Simulation summary

the gas-phase ion-pair formation e⁻ + Mo(PhEt)2 → Mo(PhEt)⁻ + PhEt⁺ + e⁻, PhEt: ethylbenzene by PBE0-D3(BJ)//ωB97X-D3(BJ) (remark: not checked against measurements) → 0 K thermochemical threshold energy 11.60 eV
the reaction CH2* → CH* + H* on Ru(10-15) by r²SCAN+rVV10//rev-vdW-DF2 (remark: not checked against measurements) → ΔrE for separately adsorbed species -0.65 eV
Rh/Rh(111), single adatom at an A-type step with alternating Rh and Ge edge atoms by transition-state theory on RPBE with PBEsol's prefactor (remark: the same calculation in r2SCAN+rVV10 missed its lab check on barriers; the adatom is metastable, as it's lower once it enters or rearranges the surface; the added element's arrangement is assumed) → intralayer hop rate per path on the terrace, 25 °C 8e+09 s⁻¹, intralayer hop rate per path on the terrace, 100 °C 2.4e+10 s⁻¹, intralayer hop rate per path on the terrace, 250 °C 8.3e+10 s⁻¹
wurtzite ZnO, Pd(Zn) center by DFT (r2SCAN) → r_min(Pd–O), charge state q = +1 2.06 Å, Pd dopant offset from the lattice site at q = +1 0.03 Å, r_min(Pd–O), charge state q = 0 2.13 Å, Pd dopant offset from the lattice site at q = 0 0.32 Å, r_min(Pd–O), charge state q = -1 2.06 Å, Pd dopant offset from the lattice site at q = -1 0.76 Å
glassy InGaZnO4, O atom (bonded to 2 In, 1 Ga and 1 Zn; 3.01 Å from the defect) at an O vacancy holding two H (charge 0; as two H on metals; the missing O was bonded to 2 In, 1 Ga and 1 Zn; nearest metals Ga at 2.1 Å, In at 2.2 Å, Zn at 2.3 Å, In at 2.5 Å and Zn at 3.2 Å) by LAK on r²SCAN geometries (remark: such values missed their lab check; a learned potential made the glass; the sign means little, as η is near 1) → ¹⁷O quadrupolar coupling constant C_Q -1.75 MHz
vacant O site near the boundary between non-crystalline Al2O3 and non-crystalline InGaZn4O7, site in the amorphous InGaZn4O7 film, 0.2 Å off interface 2, bonds to 1 aluminum, 1 indium and 1 zinc by DFT (r2SCAN) (remark: one site in one model; one charge is only metastable; the glass itself may hold the carrier; the same calculation in HSE06 missed its lab check) → Fermi level above the amorphous InGaZn4O7 VBM at which charge states +1 and 0 have equal formation energy 1.37 eV
wurtzite AlN, V(Al)–Si(Al) center, lowest-energy configuration for each charge state by hybrid DFT (HSE06) (remark: not checked against measurements) → minimum eigenvalue of the elastic dipole tensor P(q = -2), electron chemical potential at the VBM (positive for a defect that expands the host) -13.0 eV, elastic dipole tensor, middle principal component, q = -2, EF at VBM, positive if the defect expands the lattice 10.3 eV, largest principal value of the elastic dipole tensor in charge state -2 with the Fermi level at the VBM (positive for lattice expansion) 13.4 eV
polar Pca2₁ phase of ZrO2 with 3.12 cat.% Ba and 6.25 cat.% Nb, cell and ions relaxed to zero stress, single Zr29Nb2BaO64 SQS cell by DFT (LDA) (remark: not checked against measurements) → tr(ε∞)/3 5.61